First-principles data

rev-vdW-DF2 predicts that the band of the scissor of NH2 bonded to Si (one mode per cell) at the reacting site after the step N-HfCl2(NH2)* + NH3 → N-HfCl(NH2)2* + HCl (earlier: HfCl4 binds at N-H and loses Cl as HCl, then NH3 replaces the grafted group's Cl with NH2, releasing HCl) on β-Si3N4(0001) with 6.0 NH2/nm² and 6.0 NH/nm² (cell area 1.5 nm²) (remark: not checked against measurements; the product may have lower forms) has an infrared intensity per cell for polarization perpendicular to the surface of 19 km/mol. r²SCAN predicts that AlMo3 in Pm-3n (Cr3Si structure, under uniaxial tensile stress along [110]) (remark: this method missed its lab check) has an ideal tensile strength (first maximum of the true stress) of 31.7 GPa and a ratio of theoretical strength to Young's modulus (σ_th/E) of 0.102. rev-vdW-DF2 predicts that N(CH3)2 adsorbed on Al-terminated γ-TiAl(110) precovered with 8.8 C per nm² (surface cell area 1.37 nm²) (remark: the surface itself rearranges; the layer rearranges into a lower form than its reference; an adsorbed state may be short-lived; may include a further rebuilding of the surface; the layer is metastable) has a ΔΦ (after minus before adsorption) of -0.58 eV and a top harmonic vibrational frequency of the adsorbed species of 2998 1/cm. PBE0-D3(BJ) on r2SCAN+rVV10 geometries predicts that the reaction Si-N + HBr → Si-Br + H-N of one molecule with one Si-N bond in amorphous SiOCN with 11% H (modelled as Si40O40N18C10H14) (at one 1.75 Å bond picked for a low transition state and for a low product, with the attacked Si bonded to 2 O and 2 N, and the leaving N to 3 Si at angles of 125° and 126° to the bond) (remark: the glass is a bond-switching model) has a computed band gap at Γ of the host cell before the molecule is added of 6.04 eV, a computed E_g(Γ) of the cell in the reactant complex of 6.04 eV and a computed product-state energy gap of the cell at the Gamma point of 6.11 eV. ωB97M-V//r2SCAN+rVV10 with a CCSD(T) cluster correction predicts that the reaction O-H* + O-POCl2* → (O)2POCl* + HCl (later ligand exchange; following O-H* + POCl3 → O-POCl2* + HCl; the grafted P is bonded to one O of the surface) on amorphous SiO2 with 4.1 OH per nm² (1.45 nm² cell) (remark: r2SCAN+rVV10 missed its lab check on barriers; one patch of a glass that a learned potential made) has an activation energy of 2.12 eV and a reverse barrier from the adsorbed products of 2.21 eV. HSE gives substitutional indium complexed with substitutional tellurium in Si (most favourable atomic arrangement for each defect charge) a ΔV_rel (q = +1, E_F = E_V) of 24.0 Å³, a relaxation volume at charge +1, Fermi level at the bottom of the conduction band of 21.1 Å³, a change in formation energy per unit tensile biaxial strain in the (001) plane for charge state +1 with the Fermi level at the valence band maximum of -184 meV/%, a lowest slope of formation energy vs. tensile strain among defect orientations, uniaxial stress along [110], charge +1, Fermi level at the valence band maximum of -93 meV/% and a max. dE_f/dε over orientations (uniaxial stress ∥ [110], tensile ε > 0, q = +1, E_F = E_VBM) of -79 meV/%. HSE06 on r2SCAN geometries gives an O atom (bonded to 1 In, 2 Ga and 1 Zn; 3.38 Å from the defect) at interstitial H (charge -1; as a hydroxyl; nearest metals Ga at 2.4 Å, In at 2.4 Å, Ga at 2.5 Å, Zn at 2.6 Å and Ga at 2.7 Å) in amorphous indium gallium zinc oxide with an atomic ratio of In:Ga:Zn = 1:4:1 (remark: such values missed their lab check; a learned potential made the glass; metals trap two of the electrons, and in HSE06 such forms are almost never as stable as charge +1) a ¹⁷O QCC (C_Q) of -2.50 MHz. GGA-PBEsol predicts that an adsorbed palladium cluster of 2 atoms on single-layer MoTe2 (best structure from the search, no reaction with the substrate) (remark: the same calculation in r2SCAN+rVV10 missed its lab check) has a binding energy per atom relative to isolated adatoms (positive = bound) of -0.09 eV, a reaction energy for cluster(N) → cluster(N−1) + isolated adatom, all adsorbed of -0.19 eV, a formation energy per atom with respect to bulk metal of 1.59 eV and an energy released per atom on forming the adsorbed cluster from free gas-phase atoms (positive if exothermic) of 2.86 eV. HSE predicts that nitrogen at the oxygen position in m-ZrO2 (at the O site with 3 Zr neighbors (average distance 2.09 Å), spin moment 0 μB in the +3 charge state and 1 μB in the +2 charge state, with the +3 charge state in a metastable structure) (remark: one charge is never the lowest (negative U); a lower electronic state was found) has a ΔQ (+3/+2) of 2.46 amu^½ Å and a max. atomic displacement, +3/+2 of 0.25 Å. r2SCAN on HSE06 geometries predicts that Co on Ti's site in rutile TiO2 in P42/mnm (charge +1, spin 1, about C1 symmetry, nucleus: O with 3 Ti at 1.90 to 2.02 Å, 2.83 Å from the atom with the most spin) (remark: this charge is never the stable one; in a test radical the isotropic part was over 25% off the all-electron value) has an isotropic hyperfine parameter a for ¹⁷O of -1.61 MHz and a uniaxial hyperfine constant b of the oxygen-17 nucleus (A∥ = a + 2b) of -1.63 MHz. RPBE gives an isolated Ag adatom on Au(111) under 1.5% biaxial compressive strain (remark: the same calculation in r2SCAN+rVV10 missed its lab check on metal adatoms) an adsorption energy referenced to the isolated gas-phase atom (negative if bound) of -1.566 eV. rev-vdW-DF2 predicts that *CH3CH(CH2)NCCH3 → *CH3C(CH2)NCCH3 + *H on the Co/Si-terminated CoSi2(110) facet (remark: not checked against measurements; the surface itself rearranges) has a Δ_rE for separately adsorbed species of 0.32 eV. harmonic transition-state theory on RPBE//rev-vdW-DF2 gives Al(CH3)3(a) → Al(CH3)2(a) + CH3(a) on aluminum-precovered ruthenium (10-15) at 5.9 Al nm⁻² (surface cell area 1.35 nm²) (remark: no saddle, as the path falls straight to the products; may be too fast, as any rise to the separated fragments isn't counted; further bonds break past the saddle) a log₁₀ of the surface reaction probability per collision from the gas phase at 300 °C of -1.0. r2SCAN+rVV10 predicts that a free-standing (101) film of 6 cation layers cut from tetragonal (P42/nmc) Hf0.5Zr0.5O2 (indexed on a 3.6 × 3.6 × 5.2 Å cell, Hf and Zr in alternate planes, bare, doped with 2 Nd for Hf and 1 O vacancy per 45 Å² cell, dopants in the outermost cation layer) (remark: not checked against measurements; the doped film is only metastable) has an average ECN of Nd of 6.6, a mean Nd bond distance of 2.402 Å, an avg. Nd partial charge (Bader) of 2.17 e, a shortest Nd–Nd distance of 3.55 Å, a minimum Nd–oxygen vacancy separation of 4.10 Å and a mean per-bond change in bond vector at large distances from the dopants of 0.02 Å. PBEsol on HSE06 geometries gives the bismuth–vacancy pair (E center) in Ge (at the measured lattice, charge 0, spin 1/2, about Cs symmetry, nucleus: Ge with 4 Ge at 2.45 to 2.46 Å, 4.18 Å from the atom with the most spin, mean of 2 alike) (remark: probably depends on the cell's size; sensitive to the k-mesh) a spin-up minus spin-down electron count in the atom's Voronoi cell of 0.025 electrons. BEEF-vdW + harmonic transition-state theory on rescaled rev-vdW-DF2 geometries and vibrations gives inward O transport at the spin-polarized, ferromagnetic Co(0001) surface (O coverage 4.2 nm⁻² (2 per cell), least strongly bound atom, lowest-energy subsurface site at depth ≤ 2.15 Å → lowest-energy site at depth 2.15–4.3 Å, others stay on the surface) (remark: not checked against measurements; a lower route may have been missed) a base-10 logarithm of the rate constant in s⁻¹ at 200 °C of -2.7, a base-10 logarithm of the rate constant in s⁻¹ at 300 °C of 0.0 and a base-10 logarithm of the rate constant in s⁻¹ at 400 °C of 1.9. TASK gives the hydrogen–oxygen-vacancy complex in the vicinity of the Si(001)–SiO2 interface (in the amorphous SiO2, 1.1 Å away from interface 1) (remark: one site in one model; one charge is only metastable; the passivant doesn't stay bonded at the defect; the same calculation in HSE06 missed its lab check) an ε(+3/+1) − E_VBM, Si of -2.01 eV. rev-vdW-DF2 predicts that bilayer GeI2 with parallel AbC AbC stacking (stacking written from the bottom layer up, anion sites capitalized) (remark: not checked against measurements) has a wavenumber of the rigid-layer shear mode of 12.9 1/cm and a rigid-layer breathing mode frequency of 24.3 1/cm. r2SCAN+rVV10 on r2SCAN geometries gives the recoil ejection of F from the surface of rearranged form of fluorinated wurtzite ZnO(10-10), with F (kicked atom F, the highest in the slab, with 2 F-Zn bonds to the surface, launched at 25° to the outward surface normal, azimuth random among open directions, cell area 1.34 nm², 0 K) (remark: not checked against measurements) a frozen-geometry removal energy E_rem of neutral F of 5.59 eV. r2SCAN-D4//ωB97X-D3(BJ) predicts that the gas-phase addition Mo((CH3)3CN)2Cl2 + BCl3 → Mo(BCl2NC(CH3)3)((CH3)3CN)Cl3 (remark: not checked against measurements) has an enthalpy of the singlet transition state relative to the separated reactants at 298 K of 10.2 kJ/mol. HSE gives manganese at the gallium position complexed with a missing nitrogen atom in GaN (charge -1, spin 2, about C1 symmetry, nucleus: Ga with 3 N at 1.97 to 2.02 Å, 2.76 Å from the atom with the most spin) (remark: may be spin-contaminated; the isotropic part lacks core polarization) an A_iso(⁶⁹Ga) of -404 MHz and a dipolar hyperfine coupling T(⁶⁹Ga) (A∥ = A_iso + 2T) of -11.5 MHz. HSE06 ΔSCF on r2SCAN+rVV10 geometries predicts that an N atom (in C6H16NSi; bonded to 2 C and Si, and to Ga of the surface) of reacted SiH3(NiPr2) (split into C6H16NSi (on Ga and O) and H (on Ga)) on bare (010)-oriented β-Ga2O3 surface (surface coverage 0.73 nm⁻²) (remark: not checked against measurements; the surface is metastable, as it has a lower form; other products may be lower) has a N 1s BE shift from the gas-phase SiH3(NiPr2) value for N with bonds to 2 C and Si of 0.92 eV. ωB97M-V//ωB97X-D3(BJ) gives the gas-phase oxidative addition Rh(CH2CHCH2)(CO)2 + SiHCl3 → RhH(CH2CHCH2)(SiCl3)(CO)2 a transmission coefficient κ (Eckart tunneling, highest TS, 100 °C) of 1, a transmission coefficient κ (Eckart tunneling, highest TS, 200 °C) of 1, a transmission coefficient κ (Eckart tunneling, highest TS, 300 °C) of 1 and a transmission coefficient κ (Eckart tunneling, highest TS, 400 °C) of 1. GGA-PBEsol predicts that Au_3 on clean InP(110) (best structure from the search, no reaction with the substrate) (remark: the same calculation in r2SCAN+rVV10 missed its lab check) has a formation energy per atom with respect to bulk metal of 0.54 eV and an energy released per atom on forming the adsorbed cluster from free gas-phase atoms (positive if exothermic) of 3.19 eV. RPBE on r2SCAN geometries predicts that osmium at the tantalum position in Ta4N5 in I4/m (remark: not checked against measurements) has an Os impurity formation energy, referenced to bulk Os and bulk Ta of 4.52 eV. r2SCAN+rVV10 predicts that layered hexagonal (held flat) AlN with Ca on 16.7% of the cation sites and Si on 16.7% of the cation sites (clamped to the wurtzite phase's (0001) plane at -2% biaxial strain, one quasi-random Al32Ca8Si8N48 cell) has a mean atomic charge of Al from Bader analysis of 2.48 e, a mean atomic charge of Ca from Bader analysis of 1.41 e, a mean atomic charge of Si from Bader analysis of 3.13 e and a mean atomic charge of N from Bader analysis of -2.41 e. r2SCAN ΔSCF on HSE06 geometries predicts that an O atom (bonded to 1 S at 1.71 Å, 1 Al at 1.84 Å and 1 In at 2.15 Å; bonded to the added S; at the interface) at an O vacancy with added S (charge +2; 0.7 Å into the amorphous InGaZnO4 from the interface) in a stack of amorphous Al2O3 on an amorphous InGaZnO4 substrate (remark: atoms' shifts narrowly missed their lab check; one small model of the interface; includes a wider rearrangement of the stack; atoms move off their sites) has a core-level O 1s binding-energy shift (relative to the mean line inside the atom's own layer without the defect) of 1.46 eV. RPBE//rev-vdW-DF2 predicts that CH3CH2OH adsorbed on an Ir(111) slab already carrying 2.5 Me-amd per nm² (1.61 nm² cell, Me-amd: N,N'-dimethylacetamidinate) (remark: the same calculation in rev-vdW-DF2 missed its lab check on clean surfaces; the clean surface's cell may differ in width; it binds differently on the clean surface) has a ΔΔE_ads vs. clean surface (positive = weaker binding) of 0.05 eV. r²SCAN predicts that an O atom (bonded to 2 Ga and 1 Zn; 2.61 Å from the defect) at two interstitial H from a split H2 (charge 0; as one H on metal and a hydroxyl; the metals nearest to either H are Ga at 1.6 Å, Ga at 2.4 Å, Ga at 2.5 Å, Zn at 2.8 Å and Ga at 3.0 Å) in amorphous Ga-Zn oxide (Ga:Zn = 5:1) (remark: not checked against measurements; a learned potential made the glass; with the core hole its sign may differ) has a ΔE_B(O 1s, initial state) with respect to the pristine-film O average of -0.53 eV and an initial-state chemical shift of the O 1s XPS binding energy from the same atom's defect-free value of -0.63 eV. RPBE//rev-vdW-DF2 predicts that the reaction Mo(acac)3* → Mo(CH3C(O)CC(CH3)O)(acac)2* + H* on Mo(110) precovered with 24.0 B per nm² (1.75 nm² cell, acac: acetylacetonate) (remark: the search may have missed a lower arrangement of the layer; the reactant is unbound in this method, so this means little) has an activation barrier relative to the adsorbed reactant of 0.95 eV. LAK on r2SCAN geometries predicts that an O atom (bonded to 1 In and 2 Ga; 3.76 Å from the defect) at interstitial H (charge -1; as a hydroxyl; nearest metals Zn at 2.4 Å, In at 2.5 Å, In at 2.5 Å, Ga at 2.7 Å and Ga at 2.7 Å) in amorphous indium gallium zinc oxide with an atomic ratio of In:Ga:Zn = 2:3:1 (remark: such values missed their lab check; a learned potential made the glass; metals trap two of the electrons, and in HSE06 such forms are almost never as stable as charge +1) has a ¹⁷O QCC (C_Q) of 3.72 MHz. r²SCAN predicts that an O atom (bonded to 1 In and 2 Ga; 3.55 Å from the defect) at interstitial H (charge -1; as a hydroxyl; nearest metals Zn at 2.4 Å, Zn at 2.5 Å, Zn at 2.5 Å, Ga at 2.5 Å and Zn at 2.9 Å) in amorphous In-Ga-Zn oxide (In:Ga:Zn = 1:1:2) (remark: such values missed their lab check; a learned potential made the glass; it may ionize in a larger cell; metals trap two of the electrons, and in HSE06 such forms are almost never as stable as charge +1) has a ¹⁷O QCC (C_Q) of 5.21 MHz and an EFG asymmetry parameter η of 0.54.